rhombohedral NiSnB2O6 in R-3, no. 148; r2SCAN (remark: the magnetic order is undecided); magnetic moment per atom 0.00 μ_B/atom
cubic IrRuTaMg(110) surface in F-43m, no. 216; r2SCAN; work function 4.50 eV
orthorhombic Al2NiTb in Cmcm, no. 63; r2SCAN (remark: 4f moments left out); magnetic moment per atom 0.00 μ_B/atom; vs experimental value: saturation moment per atom 1.75 μB (MgCuAl2 type, polycrystal, 2 K, in 90 kOe field, magnetization)
monoclinic As2O5 in C2/c, no. 15; HSE06; computed band gap E_g 4.31 eV
Hf3Ge2As4 in Pnma, (101) surface; r2SCAN; energy of hydrogen adsorption with the regularized-restored SCAN (r²SCAN) functional -0.78 eV
hexagonal Be2Mo in P6_3/mmc, no. 194; r2SCAN; root-mean-square Fermi speed ⟨v_F²⟩^(1/2) 3.89 10⁵ m/s; plasma energy along the a direction 2.61 eV; unscreened plasma frequency along b 2.61 eV; plasma frequency along the c axis 3.23 eV
CaTaAsO6 in Pna21, (310) surface; r2SCAN; surface energy γ 0.93 J m-2
monoclinic Zn2As2O7 in C2/c, no. 15; a learned potential, harmonic, on a structure that the potential relaxed and DFT didn't; lowest zone-center optical phonon frequency (MLIP, imaginary shown as negative) 77 cm^-1; highest Γ-point phonon frequency without LO-TO splitting (machine-learning potential) 992 cm^-1; lowest cell-doubling zone-boundary phonon frequency (MLIP, imaginary modes shown as negative) 45 cm^-1; frequency of the most unstable phonon mode with a machine-learned interatomic potential (negative, or 0 if all modes are stable) 0 cm^-1; maximum phonon frequency (machine-learning potential) 1017 cm^-1; MLIP-predicted mean phonon wavenumber 403 cm^-1